Formula; Symmetry; Case; Method; Remark; Result
clean GaN(11-20); -; reaction Be (adatom) + Ga (top layer) → Be (top layer) + Ga (adatom) (incorporation of an adatom), 1.14 nm² cell; r²SCAN+rVV10; -; "Bader charge of the Be atom (as an adatom) 1.25 e; Bader charge of the Be atom (in the top layer) 1.72 e"
ordered Ge0.25Si0.75; P-4m2, no. 115; Be at the Si position, chemically ordered alloy, 2g lattice site, coordination shell of 2 Si and 2 Ge with mean radius 2.38 Å; r²SCAN; may be far off, from a poor partition; "Bader charge of the Be atom (defect charge 0) 1.47 e; Bader charge of the Be atom (defect charge -1) 1.47 e; Bader charge of the Be atom (defect charge -2) 1.48 e"